DFT results

A neutral Pb vacancy in PbCdBr2I2 (space group C2/m) (36-atom cell) was studied in vdW-DF2 (remark: doubtful), where its total magnetic moment per cell equals 0.431 Bohr magnetons and its maximum local spin moment equals 0.071 Bohr magnetons.
Mn_Cu in delafossite CuGaO2 (7.69% Mn) was studied in GAM, where its total magnetic moment per cell equals 4.074 Bohr magnetons and its maximum local spin moment equals 4.071 Bohr magnetons.
Neutral V_O in ZnMnAsO (space group P4mm) (32-atom cell) was studied in DFT (PBEsol), where its total magnetic moment per cell equals 0.001 Bohr magnetons and its maximum local spin moment equals 3.503 Bohr magnetons.
Within DFT (PBEsol), neutral V_Li in B3 LiCl (54-atom cell) is found to have a total magnetic moment per cell of 1 Bohr magnetons and a maximum local spin moment of 0.151 Bohr magnetons.
Br_S (site 7 of 8) in magnesium zinc sulfide (MgZn3S4) (space group P3m1) (1 in 24) was studied in DFT (PBEsol) (remark: doubtful), where its total magnetic moment per cell equals 0.338 Bohr magnetons and its maximum local spin moment equals 0.011 Bohr magnetons.
Within DFT (PBEsol), Nb_V (site 3 of 3) in barium vanadium oxide (Ba2V3O9) (space group P21) (1 in 6) is found to have a total magnetic moment per cell of 2 Bohr magnetons and a maximum local spin moment of 1.308 Bohr magnetons.
Neutral Vac_O (site 4 of 8) in titanium vanadium oxide (TiV3O8) (space group Pm) (24-atom cell) was studied in r2SCAN meta-GGA, where its total magnetic moment per cell equals 8 Bohr magnetons and its maximum local spin moment equals 1.325 Bohr magnetons.
Cr_Te in alpha-TeO2 (space group P41212) (1 in 8) was studied in r2SCAN meta-GGA (remark: doubtful: the cell isn't fully relaxed), where its total magnetic moment per cell equals 2 Bohr magnetons and its maximum local spin moment equals 1.581 Bohr magnetons.
Sc_Se (site 2 of 2) in epsilon-InSe (1 in 16) was studied in DFT-LDA (remark: doubtful), where its total magnetic moment per cell equals 0.307 Bohr magnetons and its maximum local spin moment equals 0.122 Bohr magnetons.
Ni substituting for Zn (next to 4 Ir and 4 Zn) in TaIrZn2 (space group F-43m) (1 in 16) was studied in DFT (PBEsol) (remark: doubtful), where its total magnetic moment per cell equals 0.264 Bohr magnetons and its maximum local spin moment equals 0.067 Bohr magnetons.
Te_Br (1-fold site) in magnesium indium bromide (MgInBr3) (space group Pnma) (8.33% Te) was studied in DFT (PBEsol) (remark: doubtful), where its total magnetic moment per cell equals 0.400 Bohr magnetons and its maximum local spin moment equals 0.156 Bohr magnetons.
Within r2SCAN meta-GGA, neutral V_Na (site 1 of 2) in sodium molybdenum chloride (Na3MoCl6) (space group P-31c) (40-atom cell) is found to have a total magnetic moment per cell of 11 Bohr magnetons and a maximum local spin moment of 2.294 Bohr magnetons.
Sr_Ta in wolframite-type GaTaO4 (1 in 4) was studied in DFT (PBEsol), where its total magnetic moment per cell equals 3 Bohr magnetons and its maximum local spin moment equals 0.461 Bohr magnetons.
Within DFT-LDA, Hf_Y in yttrium indium selenide (YInSe2) (space group R-3m) (1 in 7) (remark: doubtful) is found to have a total magnetic moment per cell of 0.000 Bohr magnetons and a maximum local spin moment of 0.000 Bohr magnetons.
Within N12, S_I (site 4 of 4) in cesium iron iodide (CsFeI4) (space group P21/c) (1 in 16) (remark: not the ground state) is found to have a total magnetic moment per cell of 18.99 Bohr magnetons and a maximum local spin moment of 3.398 Bohr magnetons.
Li_Zn (site 2 of 2) in magnesium zinc oxide (MgZn2O3) (space group P21/m) (1 in 8) was studied in DFT-LDA (remark: doubtful: the moment doesn't fit the electron count, so bands are partly filled on this k-mesh), where its total magnetic moment per cell equals 0.607 Bohr magnetons and its maximum local spin moment equals 0.070 Bohr magnetons.